Crystal; Space group; System; Theory; Remark; Defect formation enthalpy ΔH_f [eV]
Nb4MoCN4; P3m1; neutral Mo vacancy, 40-atom cell, from the pure elements; PBEsol; -; 5.15
Hf2PdNi3Al2; P-4m2; neutral Ni-on-Hf antisite, 32-atom cell, from the pure elements; PBEsol; -; 1.65
ZrZnGa2; P4/mmm, #123; neutral zirconium vacancy, 32-atom host supercell, chemical potentials taken from the elemental phases; r2SCAN; doubtful; 2.58
spinel LiAl5O8; -; neutral aluminum-on-lithium antisite defect, 56-atom host supercell, chemical potentials taken from the elemental phases; LDA; doubtful: it includes the strain energy of another functional's geometry; 5.69
Mg6In8Ga; R-3, #148; neutral native indium interstitial, 30-atom host supercell, chemical potentials taken from the elemental phases; LDA; doubtful: it includes the strain energy of another functional's geometry; 0.07
Hf3NbMn8; R3m, #160; neutral manganese vacancy (site 3 of 4), 36-atom host supercell, chemical potentials taken from the elemental phases; PBEsol; -; 2.81
GaAlS3; -; neutral sulfur vacancy (next to 3 Al and 1 Ga) in a sheet, 20-atom host supercell, chemical potentials taken from the elemental phases; MACE-MPA-0+D3(BJ) (machine-learned potential); -; 2.82
IrGeP; Pmn2_1, #31; neutral germanium-on-phosphorus antisite defect, 24-atom host supercell, chemical potentials taken from the elemental phases; LDA; doubtful: it includes the strain energy of another functional's geometry; 0.99
Au5Ag6Sn; Immm; neutral Au-on-Ag antisite (next to 4 Ag, 6 Au and 2 Sn), 36-atom cell, from the pure elements; PBEsol; -; 0.02
CoPtSe4; -; neutral cobalt vacancy in a sheet, 36-atom host supercell, chemical potentials taken from the elemental phases; r2SCAN; -; 2.23
Ti2PdSi2; C2/m, #12; neutral titanium vacancy (site 1 of 2), 30-atom host supercell, chemical potentials taken from the elemental phases; BEEF-vdW; doubtful: it includes the strain energy of another functional's geometry; 2.58
ordered PtSe1.5Te0.5; -; neutral tellurium-on-selenium antisite defect (site 3 of 3) in a sheet, 24-atom host supercell, chemical potentials taken from the elemental phases; SevenNet-l3i5 (machine-learned potential); doubtful: it includes the strain energy of another functional's geometry; -0.05
Nb5MoSn2; P-4m2, #115; neutral carbon interstitial, 32-atom host supercell, chemical potentials taken from the elemental phases; r2SCAN; -; 1.10
SrRh2Ga2; I4/mmm, #139; neutral gallium vacancy, 25-atom host supercell, chemical potentials taken from the elemental phases; r2SCAN+SOC; doubtful: it includes the strain energy of another functional's geometry; 2.93
Ca5Ga3; Fmmm, #69; neutral calcium vacancy (site 1 of 3), 32-site supercell, μ_Ga at the Ga-rich limit; HSE06; doubtful: it includes the strain energy of another functional's geometry; 0.78
La14YAl; P4/mmm; neutral Al-on-La antisite (site 1 of 5), 32-atom cell, from the pure elements; r2SCAN+rVV10; doubtful: it includes the strain energy of another functional's geometry; -0.50
Be3CdZn3S7; R3m, #160; neutral sulfur vacancy (site 6 of 7), 42-atom host supercell, chemical potentials taken from the elemental phases; PBEsol; -; 1.19
ZrPd4Zn5; P4/mmm, #123; neutral zirconium vacancy, 40-atom host supercell, chemical potentials taken from the elemental phases; LDA; doubtful: it includes the strain energy of another functional's geometry; 3.04
Ti6PtTe2; P-62m, #189; neutral titanium vacancy (11-fold site), 27-atom host supercell, chemical potentials taken from the elemental phases; PBEsol; -; 1.45
Hg2SiTe4; I-42m, #121; neutral mercury vacancy, 35-atom host supercell, chemical potentials taken from the elemental phases; PET-OMAD-S (machine-learned potential); -; 1.01
KNa2LaCl6; R3, #146; neutral lanthanum-on-sodium antisite defect (site 2 of 2), 30-atom host supercell, chemical potentials taken from the elemental phases; PBEsol; -; 1.45
ZnGa2SnO6; P-3m1; neutral Sn-on-Zn antisite, 40-atom cell, from the pure elements; r2SCAN; doubtful: two programs disagree under PBEsol; 0.12
NaCu2H2Se2O10; C2/m, #12; neutral oxygen vacancy (site 1 of 4), 34-atom host supercell, chemical potentials taken from the elemental phases; SevenNet-l3i5 (machine-learned potential); -; 3.09
La3Ir7Cu2; C2/m; neutral Cu-on-La antisite (20-fold site), 36-atom cell, from the pure elements; HSE06; doubtful: it includes the strain energy of another functional's geometry; 5.08